Simulation summary

According to optB88-vdW, an Au atom occupying a Hg lattice site (next to 1 Se and 3 Te) in trigonal Cd4Hg2Se3Te3 (space group P3m1, No. 156) (site fraction 1/6) has a calculated E_gap (HOMO-LUMO) of 0.000 eV.

At the LDA level, tetragonal Rb2CrH5 (space group P4/mmm, No. 123) (remark: not the ground state) shows a calculated largest E_g near the Fermi energy of 0.752 eV and a calculated E_gap (HOMO-LUMO) of 0.752 eV.

At the PET-OMat-S (machine-learned potential) level, an Al atom occupying a Fe lattice site (8-fold site) in hexagonal Fe5Ge3 (space group P63/mcm, No. 193) (site fraction 1/20) shows a substitution energy E_sub of 0.94 eV.

According to LDA, monoclinic V3Nb2Cr2 (space group C2/m, No. 12) has a calculated bandgap energy of 0.00 eV.

At the HSE06 level, rhombohedral Si15Cl (space group R-3m, No. 166) (close dopant pair) shows a calculated largest E_g near the Fermi energy of 0.545 eV and a calculated E_gap (HOMO-LUMO) of 0.149 eV.

At the PBEsol level, CaV2O6 (space group C2/m) shows a formation enthalpy of -2.68 eV per atom. In experiments on it, the formation enthalpy is -2330 kJ/mol (298 K).

At the r2SCAN level, a neutral vacancy on the Se sublattice (site 3 of 3) in monoclinic ordered PbS0.625Se0.375 (space group Pm, No. 6) (supercell size: 32 atoms) shows a total spin magnetic moment of the cell of 0.000 μ_B and a largest on-site spin moment of 0.000 μ_B.

According to PBEsol, a neutral vacancy on the Mo sublattice (site 4 of 4) in triclinic TaWMo4P6 (space group P1, No. 1) (36-atom supercell, elemental reference states) has an energy of formation of 2.21 eV.

At the rVV10 level, a neutral I vacancy (site 1 of 2) in CoI3 (space group C2/m) (32-atom cell) (remark: doubtful: the moment doesn't fit the electron count, so bands are partly filled on this k-mesh) shows a total spin magnetic moment of the cell of 2.155 μ_B and a largest on-site spin moment of 0.991 μ_B.

At the r2SCAN+rVV10 level, the (0001) surface of MgNiO3 (space group R-3) (4.5 Å film) shows an ionization potential of 4.67 eV.

At the TM level, a (110)-oriented film of MgPtIn (~11 Å thick, outermost In replaced by Ga) shows a near-Fermi-level density of states (DOS, window half-width ≈ 0.2 eV) of 0.487 states/eV per atom.

At the optB88-vdW level, the (100) surface of TaNbWSi6 (space group Fmm2) (9.2 Å film) shows a work function φ of 4.42 eV.

At the r2SCAN level, orthorhombic Sr2Ga3 (space group Cmcm, No. 63) shows a lattice constant a of 4.798 Å, a lattice parameter b of 26.89 Å, a cell parameter along the c axis of 4.321 Å, a density ρ of 4.580 g cm⁻³, an avg. NN distance r_NN of 2.858 Å and an average nearest-neighbor distance around Ga (CN = 2) of 2.516 Å.

At the r2SCAN level, a Fe atom occupying a Mo lattice site (15-fold site) in orthorhombic Mo4Ni3 (space group Cmmm, No. 65) (site fraction 1/16) shows a spin polarization near the Fermi level of -4.66 %, a total spin magnetic moment of the cell of 8.347 μ_B and a largest on-site spin moment of 3.056 μ_B.

According to PBEsol, orthorhombic YTeO (space group Cmce, No. 64) has a formation enthalpy of -2.34 eV per atom.

At the r2SCAN+D3(BJ)-ATM level, Zn substituting for Hg in CsRbCdHgSb2 (space group P3m1) (1 in 4) (remark: doubtful: it includes the strain energy of another functional's geometry) shows a substitution energy E_sub of 0.04 eV.